Calculated properties

| compound | symmetry | method | result |
|---|---|---|---|
| Sc2TaMoC4 | Imma | DFT (r2SCAN) | net spin moment 0.0 μ_B/atom |
| rhombohedral barium zirconium tin oxide BaZr2SnO6 | R3m | r²SCAN+rVV10 | crystal density 6.02 g cm⁻³; decomposition energy ΔEd (compound minus competing phases) 105 meV atom⁻¹; cohesive energy (E_coh) 6.65 eV per atom |
| BiSbBr2 | C2/m | hybrid DFT (HSE06) | computed min. direct gap 1.08 eV |
| orthorhombic strontium thulium uranium oxide SrTm2UO7 | Cmcm | DFT (r2SCAN) | shear modulus μ 70.5 GPa; Young modulus 180 GPa |
| orthorhombic strontium zinc oxide SrZnO2 | Pnma | r²SCAN with independent particles and HSE06's gap, at long wavelengths | Δn(ω→0) in the IPA 0.040; independent-particle refractive index in the long-wavelength limit 1.90 |
| cubic Tl2SiCl6 | Fm-3m | hybrid DFT (HSE06) | computed min. direct gap 4.35 eV |
| hexagonal scandium gallium oxide ScGaO3 | P63cm | DFT (r2SCAN) | largest principal effective mass of holes 4.20 m_0; energy separation between the highest and second-highest valence bands at the VBM k-point 0.09 eV; minimum energy separation to the next conduction band for states near the CBM 0.87 eV; minimum energy spacing between the highest and second-highest valence bands near the band edge 0.00 eV; abs(Ec↑ − Ec↓) 0.00 eV; absolute VBM offset between spin channels 0.00 eV |
| monoclinic NaAsSe2 | Cc | DFT (r2SCAN) | static εr 8 |